optB88-vdW gives Se substituting for S in Y5SnS4 in I4/m (1 in 12) a density of states within about 0.4 eV of the Fermi energy of 0.400 states/eV per atom.

r2SCAN+rVV10 gives the point defect W(Zr) (16-fold site) in monoclinic Zr4CuN2 in P21/m (site fraction 1/16) a density of states within about 0.4 eV of the Fermi energy of 0.409 states/eV per atom.

HSE06 predicts that the point defect As(Si) (3-fold site) in monoclinic Hf3Ni2Si4 in C2/m (site fraction 1/12) has a density of states within about 0.4 eV of the Fermi energy of 0.292 states/eV per atom.

HSE06 gives a neutral Pd interstitial in La2Pd6Sn in P-3 (27-atom cell) (remark: doubtful: the average over energy may be far from the value at the Fermi level itself, and can even change the other way) a density of states within about 0.4 eV of the Fermi energy of 0.413 states/eV per atom.

r2SCAN+SOC gives cubic TiNb3CN3 in Pm-3m a density of states within about 0.4 eV of the Fermi energy of 0.452 states/eV per atom.

r2SCAN gives the point defect Sn(Bi) in cubic MgCu4Bi in F-43m (site fraction 1/4) a density of states within about 0.4 eV of the Fermi energy of 0.286 states/eV per atom.

r2SCAN+SOC gives the point defect Cd(In) in hexagonal InSn in P-6m2 (site fraction 1/18) (remark: doubtful) a density of states within about 0.4 eV of the Fermi energy of 0.463 states/eV per atom.

optB86b-vdW gives ScRhGe in P-62m a density of states within about 0.4 eV of the Fermi energy of 0.456 states/eV per atom.

HSE06 gives TiFeAs in P-62m a density of states within about 0.4 eV of the Fermi energy of 0.363 states/eV per atom.

PBEsol predicts that the point defect Au(Rh) (site 1 of 2) in orthorhombic NbRh in Pmma (site fraction 1/12) has a density of states within about 0.4 eV of the Fermi energy of 0.845 states/eV per atom.

r2SCAN+SOC predicts that a substitutional vanadium impurity at the Nb site in tetragonal NbMo7 in P4/mmm (site fraction 1/4) has a density of states within about 0.4 eV of the Fermi energy of 0.509 states/eV per atom.

HSE12s predicts that the point defect Ni(Rh) in L10 VRh (site fraction 1/16) (remark: doubtful: the cells may differ in a second way, such as a distortion that only some of them made, so their differences needn't come from the stated change) has a density of states within about 0.4 eV of the Fermi energy of 0.754 states/eV per atom.

PBEsol gives the point defect Pb(Al) in cubic V3Al2C in P4132 (site fraction 1/8) a density of states within about 0.4 eV of the Fermi energy of 0.582 states/eV per atom.

r2SCAN predicts that the point defect In(Zr) (15-fold site) in Mn5Si3-type Zr5Si3 in P63/mcm (site fraction 1/20) has a density of states within about 0.4 eV of the Fermi energy of 0.516 states/eV per atom.

HSEsol predicts that tetragonal Pd9CuSn2 in P4/mmm has a density of states within about 0.4 eV of the Fermi energy of 0.547 states/eV per atom.

v2-sregTM gives a neutral Nb-on-Fe antisite in Nb4FeP in P4/mcc (24-atom cell) a density of states within about 0.4 eV of the Fermi energy of 0.997 states/eV per atom.